compound; system; method; remark; result
Pca2₁ ZrO2 with 3.12% Mg on cation sites, compensated by vacancies on 1.56% of O sites; (111) film at +1% biaxial strain, one quasi-random Zr31MgO63 cell; r2SCAN+rVV10; -; "Born effective charge Z* of Mg (average) 2.28 e; Born effective charge Z* of Zr (average) 5.34 e; Born effective charge Z* of O (average) -2.66 e"
wurtzite GaN with Gd on 8.33% of the cation sites; (0001) film at +3% biaxial strain, one quasi-random Ga44Gd4N48 cell; HSE06 on r2SCAN+rVV10 geometries; "this method missed its lab check; 4f levels left out"; calculated energy gap (counting any defect levels) 2.7 eV
vacuum-separated ZrO2 (101) slab containing 2 cation planes and constructed from the tetragonal structure (space group P42/nmc); indexed on a 3.6 × 3.6 × 5.2 Å cell, with 4 × (O replaced by 2 F) on each face per 45 Å² cell; r2SCAN+rVV10; "not checked against measurements; the film left that phase as it relaxed, and what it became depends on the search; the phase may yet survive in DFT"; "excess stress per surface in the direction of the 7.19 Å cell edge (positive values tensile) 0.41 N/m; surface excess stress per side of the slab, at right angles to the 7.19 Å cell axis (negative if compressive) -0.61 N/m; unsigned excess shear stress τ per film face along the cell's 7.19 Å side 0.72 N/m"
(114)[1-10] symmetric tilt grain boundary in θ-CuAl2; -; PBEsol + Landauer transport; "the same calculation in r2SCAN missed its lab check on pure metals' clean boundaries; may include another fault beside the boundary"; "resistance–area product (RA) 1.00 fΩ m²; mean electron reflection probability 52.5 %; areal Landauer conductance 0.5224 ×10¹⁵ S/m²"